Computed values

According to LDA, a neutral In vacancy in LiInSnO4 (Pmc21) (28-atom cell) has a net spin moment of the cell of 3 μB and a largest spin moment on one atom of 0.634 μB.
At the GGA-PBE level, a neutral C vacancy in zinc-blende SnC (F-43m) (32-atom cell) (remark: doubtful: the moment doesn't fit the electron count, so bands are partly filled on this k-mesh) shows a net spin moment of the cell of 0.666 μB and a largest spin moment on one atom of 0.048 μB.
At the GGA-PBEsol level, a neutral vacancy on the Al sublattice (VAl) (site 2 of 2) in monoclinic InGa2Al2N5 (Cm, monoclinic) (periodic cell with 30 atoms) shows a net spin moment of the cell of 3.001 μB and a largest spin moment on one atom of 0.480 μB.
At the LDA level, S substituting for I (next to 6 Na) in KNa3I4 (Pm-3m) (1 in 16) shows a net spin moment of the cell of 0.996 μB and a largest spin moment on one atom of 0.326 μB.
At the SCAN level, a neutral Se antisite on the Li site (SeLi) in chalcopyrite LiInSe2 (periodic cell with 32 atoms) shows a net spin moment of the cell of 1 μB and a largest spin moment on one atom of 0.370 μB.
According to GGA-PBE, Co substituting for Pt (4-fold site) in LiPt2S3 (R-3m) (25% Co) has a net spin moment of the cell of 1 μB and a largest spin moment on one atom of 0.952 μB.
At the r2SCAN+rVV10 level, Ge on the Al site (GeAl) (site 1 of 3) in akdalaite (HAl5O8) (1 out of 10) shows a net spin moment of the cell of 0.938 μB and a largest spin moment on one atom of 0.176 μB.
At the rSCAN level, a neutral vacancy on the Al sublattice (VAl) (site 1 of 3) in monoclinic Al3GaP4 (Cm, monoclinic) (periodic cell with 32 atoms) (remark: doubtful: the moment doesn't fit the electron count, so bands are partly filled on this k-mesh) shows a net spin moment of the cell of 1.221 μB and a largest spin moment on one atom of 0.220 μB.
At the GGA-PBE level, a neutral vacancy on the Li sublattice (VLi) (site 2 of 2) in rhombohedral Li2TaNbO6 (R3, rhombohedral) (periodic cell with 40 atoms) shows a net spin moment of the cell of 0.999 μB and a largest spin moment on one atom of 0.113 μB.
At the PBE+D3(BJ) level, Sb on the Mo site (SbMo) in hexagonal MoWS4 (P-6m2, hexagonal) (1 out of 4) (remark: doubtful) shows a net spin moment of the cell of 0.182 μB and a largest spin moment on one atom of 0.039 μB.
According to GGA-PBEsol, a neutral C vacancy (6-fold site) in rhombohedral Al4C3 (R-3m) (28-atom cell) (remark: doubtful) has a net spin moment of the cell of 0.463 μB and a largest spin moment on one atom of 0.018 μB.
According to RPBE, C substituting for N (site 2 of 2) in β-Sn3N4 (P63/m) (1 in 16) has a net spin moment of the cell of 1 μB and a largest spin moment on one atom of 0.789 μB.
At the LDA level, a neutral As vacancy in LiBeAs (P4/nmm) (48-atom cell) (remark: doubtful) shows a net spin moment of the cell of 0.002 μB and a largest spin moment on one atom of 0.000 μB.
According to GGA-PBEsol, Eu substituting for La in La2O2Se (P-3m1) (1 in 12) (remark: doubtful) has a net spin moment of the cell of 6.169 μB and a largest spin moment on one atom of 6.116 μB.
At the PBE+D3 level, N on the O site (NO) in B4 ZnO (x_N = 12.5%) (remark: doubtful: the moment doesn't fit the electron count, so bands are partly filled on this k-mesh) shows a net spin moment of the cell of 0.643 μB and a largest spin moment on one atom of 0.111 μB.
According to GGA-PBE, a neutral vacancy on the Li sublattice (VLi) in rhombohedral NaLiNb2O6 (R3, rhombohedral) (periodic cell with 40 atoms) has a net spin moment of the cell of 0.980 μB and a largest spin moment on one atom of 0.077 μB.
According to GGA-PBE, a neutral vacancy on the Ca sublattice (VCa) in rhombohedral Ca2NI (R-3m, rhombohedral) (periodic cell with 28 atoms) has a net spin moment of the cell of 1.999 μB and a largest spin moment on one atom of 0.354 μB.
At the GGA-PBEsol level, Ge on the P site (GeP) in WZ InP (x_Ge = 25%) (remark: doubtful) shows a net spin moment of the cell of 0.050 μB and a largest spin moment on one atom of 0.010 μB.
According to GGA-PBEsol, a neutral vacancy on the B sublattice (VB) in tetragonal Cu4BN2Cl (P4/mmm, tetragonal) (periodic cell with 32 atoms) (remark: doubtful: the moment doesn't fit the electron count, so bands are partly filled on this k-mesh) has a net spin moment of the cell of 2.778 μB and a largest spin moment on one atom of 0.496 μB.
According to SCAN, Ga on the Ge site (GaGe) (site 1 of 2) in tetragonal HfTiGe2O8 (I-4m2, tetragonal) (1 out of 4) has a net spin moment of the cell of 1 μB and a largest spin moment on one atom of 0.116 μB.
At the r²SCAN level, N on the O site (NO) (next to 1 Ge and 2 Si) in orthorhombic GeSiO4 (Cmmm, orthorhombic) (25% N doping, +2% biaxial strain in the (001) plane ({001} in the parent tetragonal cell)) shows a net spin moment of the cell of 1 μB and a largest spin moment on one atom of 0.624 μB.
According to GGA-PBE, Bi on the Sn site (BiSn) in tetragonal HfSnSi2O8 (I-4m2, tetragonal) (1 out of 4) (remark: doubtful) has a net spin moment of the cell of 0.103 μB and a largest spin moment on one atom of 0.015 μB.
According to r²SCAN, Pt on the Na site (PtNa) in thenardite (Na2SO4) (1 out of 8) has a net spin moment of the cell of 0.999 μB and a largest spin moment on one atom of 0.802 μB.
At the LDA level, O on the N site (ON) (site 2 of 2) in beta-Si3N4 (P6_3/m, hexagonal) (1 out of 16) (remark: doubtful) shows a net spin moment of the cell of 0.033 μB and a largest spin moment on one atom of 0.003 μB.